| Crystal | System | Functional | Remark | Result |
|---|---|---|---|---|
| AlH3(N(CH3)3) adsorbed on Ru(0001) precovered with 1.3 hfac per nm² | 1.59 nm² cell, hfac: hexafluoroacetylacetonate | r²SCAN+rVV10//rev-vdW-DF2 | the same calculation in rev-vdW-DF2 missed its lab check on clean surfaces; it may split as it lands | surface binding energy of the adsorbate, E_b (negative if bound) -5.10 eV |
| adsorbed RuO₄ on a bare monoclinic HfO₂ (001) surface | coverage 0.95 per nm², intact | HSE06-D3//r²SCAN+rVV10 | not checked against measurements; the surface is metastable, as it has a lower form; a bond of the surface opens | adsorption energy, negative when adsorption is favourable -3.58 eV |
| SiH₂Cl₂ on rutile GeO₂(110) with a fluorinated surface of 5.6 terminal and 5.6 bridging F per nm² | coverage 0.93 per nm², intact | HSE06-D3//r²SCAN+rVV10 | not checked against measurements; depends on the slab's thickness; at best metastable, as a reacted form is lower in r2SCAN+rVV10 | adsorption energy, negative when adsorption is favourable -0.42 eV |
| CHCOH adsorbed on Al/Cu-terminated η2-CuAl(001) (axes b < c < a) | - | RPBE//rev-vdW-DF2 | the same calculation in rev-vdW-DF2 missed its lab check | surface binding energy of the adsorbate, E_b (negative if bound) -2.06 eV; E_form (ref. CH₄(g), H₂O(g), H₂(g)) 3.58 eV |
| N adatom on Co(0001) with 1 ML of fcc-site H | coverage 1.19 per nm² | rev-vdW-DF2 | not checked against measurements; at best metastable, as a reacted form is lower in r2SCAN+rVV10 | adsorption energy, negative when adsorption is favourable -4.18 eV; adsorption energy referenced to half a gas-phase N₂ molecule 0.98 eV |
| adsorbate cyclo[CH₂CH₂CH₂CH₂CH₂CH₂] on a RuAl(110) slab with Al and Ru both in the terminating layer | - | rev-vdW-DF2 | this method missed its lab check | surface binding energy of the adsorbate, E_b (negative if bound) -0.75 eV; E_f (vs. CH₄(g), H₂(g)) 3.06 eV |
| SiH₂I₂* on Si-terminated Mo₃Si(110) precovered by N(CH₃)₂* at 3.7 nm⁻² | 1.35 nm² cell | r²SCAN+rVV10//rev-vdW-DF2 | the same calculation in rev-vdW-DF2 missed its lab check on clean surfaces; the layer rearranges into a higher form than its reference, and a lower one may exist; the search may have missed a lower arrangement of the layer | surface binding energy of the adsorbate, E_b (negative if bound) -1.53 eV |
| TaCl5 adsorbed on Al-terminated Al3Ta(110) precovered with 7.2 Cl per nm² | 1.4 nm² cell | optB88-vdW//rev-vdW-DF2 | the same calculation in rev-vdW-DF2 missed its lab check on clean surfaces; the surface itself rearranges; the layer rearranges into a lower form than its reference; may include a further rebuilding of the surface | surface binding energy of the adsorbate, E_b (negative if bound) -0.86 eV |
| EtOH adsorbed on Si(111), with one F on each top Si atom | coverage 0.87 per nm², intact | RPBE-D3//r²SCAN+rVV10 | not checked against measurements; an idealized termination | adsorption energy, negative when adsorption is favourable -0.19 eV |
| WF₆ on clean tetragonal SrTiO₃(001) with an outermost TiO₂ layer | coverage 0.83 per nm², intact | rev-vdW-DF2//r²SCAN+rVV10 | not checked against measurements; the real surface's reconstruction is left out; at best metastable, as a reacted form is lower in r2SCAN+rVV10 | adsorption energy, negative when adsorption is favourable -1.99 eV |
| HCl/Si-terminated NbSi₂(101̄2) with an F precoverage of 13.7 nm⁻² | 1.53 nm² cell | r²SCAN+rVV10//rev-vdW-DF2 | the same calculation in rev-vdW-DF2 missed its lab check on clean surfaces; the surface itself rearranges; may include a further rebuilding of the surface | surface binding energy of the adsorbate, E_b (negative if bound) -0.31 eV; change in adsorbate binding energy from the clean surface (positive = weakened, negative = strengthened) -0.08 eV |
| NO on the Si/Ti-terminated (0001) surface of Ti₅Si₃ | - | RPBE//rev-vdW-DF2 | the same calculation in rev-vdW-DF2 missed its lab check; the program warned about an electronic state | surface binding energy of the adsorbate, E_b (negative if bound) -3.68 eV; E_form (ref. NH₃(g), H₂O(g), H₂(g)) 0.41 eV |
| AlCl(ad) on Rh(111) precovered with the same species at an areal density of 9.9 nm⁻² | 1.01 nm² cell | RPBE//rev-vdW-DF2 | the same calculation in rev-vdW-DF2 missed its lab check on clean surfaces; the layer rearranges into a higher form than its reference, and a lower one may exist | surface binding energy of the adsorbate, E_b (negative if bound) -0.06 eV; change in adsorbate binding energy from the clean surface (positive = weakened, negative = strengthened) 2.81 eV |
| atomic I adsorbed on Ru/Si-terminated CsCl-type RuSi(110) precovered with 3.1 PF3 per nm² | 0.97 nm² cell | optB88-vdW//rev-vdW-DF2 | the same calculation in rev-vdW-DF2 missed its lab check on clean surfaces | surface binding energy of the adsorbate, E_b (negative if bound) -2.61 eV; change in adsorbate binding energy from the clean surface (positive = weakened, negative = strengthened) 0.06 eV |
| trifluoroacetylacetone (enol) adsorbed on bare monoclinic ZrO2(-111) | coverage 0.75 per nm², intact | RPBE-D3//r²SCAN+rVV10 | not checked against measurements; at best metastable, as a reacted form is lower in r2SCAN+rVV10 | adsorption energy, negative when adsorption is favourable -1.31 eV |
| H₂ adsorbed on the Ir(111) surface with 2.5 preadsorbed Cp ligands per nm² | 1.61 nm² cell | RPBE//rev-vdW-DF2 | the same calculation in rev-vdW-DF2 missed its lab check on clean surfaces | surface binding energy of the adsorbate, E_b (negative if bound) 0.01 eV |
| HI on I-precovered Mo(321) (5.4 I/nm²) | 1.11 nm² cell | optB88-vdW//rev-vdW-DF2 | the same calculation in rev-vdW-DF2 missed its lab check on clean surfaces | surface binding energy of the adsorbate, E_b (negative if bound) -0.32 eV |
| Pt(CH₃)₂(CO)₂ adsorbed on Si-terminated PtSi(011) (axes b < a < c) carrying 15.8 preadsorbed Si per nm² | 1.58 nm² cell | r²SCAN+rVV10//rev-vdW-DF2 | the same calculation in rev-vdW-DF2 missed its lab check on clean surfaces; the surface itself rearranges; the search may have missed a lower arrangement of the layer | surface binding energy of the adsorbate, E_b (negative if bound) -1.16 eV |
| O₂ on the bare NiO(100) surface | coverage 0.73 per nm², intact | rev-vdW-DF2//r²SCAN+rVV10 | not checked against measurements; no Hubbard U | adsorption energy, negative when adsorption is favourable -0.69 eV |
| CH₄ on the bare InAs(110) surface | coverage 0.64 per nm², intact | r²SCAN+rVV10 | this method missed its lab check | adsorption energy, negative when adsorption is favourable -0.21 eV |
| RhF₆ on the Al/Rh-terminated (110) surface of RhAl at an initial C₂H₅ coverage of 4.0 nm⁻² | 1.01 nm² cell | RPBE//rev-vdW-DF2 | the same calculation in rev-vdW-DF2 missed its lab check on clean surfaces; the layer rearranges into a higher form than its reference, and a lower one may exist; an adsorbed state may be short-lived; it may split as it lands | surface binding energy of the adsorbate, E_b (negative if bound) -4.68 eV |
| W(NtBu)2(NMe2)2 adsorbed on bare GaAs(110) | coverage 0.55 per nm², intact | RPBE-D3//r²SCAN+rVV10 | the same calculation in r2SCAN+rVV10 missed its lab check | adsorption energy, negative when adsorption is favourable -1.17 eV |
| Al(CH₃)₃* on Al-terminated Al₃Ti(110) precovered by CH₃CH(CH₃)O* at 3.6 nm⁻² | 1.4 nm² cell | RPBE//rev-vdW-DF2 | the same calculation in rev-vdW-DF2 missed its lab check on clean surfaces; an adsorbed state may be short-lived | surface binding energy of the adsorbate, E_b (negative if bound) 0.32 eV |
| AlF₃ on Al-terminated ZrAl₃(110) with the ZrAl₃-type (D0₂₃) structure | - | r²SCAN+rVV10//rev-vdW-DF2 | the same calculation in rev-vdW-DF2 missed its lab check | surface binding energy of the adsorbate, E_b (negative if bound) -2.56 eV; formation energy (reference species: Al(s), HF(g), H₂(g)) -6.35 eV |